First-principles data

With optB88-vdW//rev-vdW-DF2, we obtain for the reaction Ru(C2H5)* + O* → Ru(C2H4)* + OH* on Ru(0001) (remark: the same calculation in rev-vdW-DF2 missed its lab check) an activation energy relative to the separately adsorbed reactants of 1.08 eV.